Computed values

- InGaZnO4 with an amorphous structure, H atom (neighbours Zn at 1.63 Å (which has 3 O), Zn at 1.74 Å (3 O); nearest O at 2.91 and 2.92 Å; H at 2.21 Å) at an O vacancy holding two H (charge +1; as two H on metals; the missing O was bonded to 1 Ga and 3 Zn; nearest metals Zn at 1.8 Å, Zn at 1.9 Å, Zn at 2.6 Å, Ga at 3.1 Å and In at 3.4 Å): HSE06 on r2SCAN geometries (remark: a learned potential made the glass; the structure isn't a minimum in HSE06; this form is never the stable one in HSE06) spin-up minus spin-down s-electron count in the atomic PAW sphere 0.028 electrons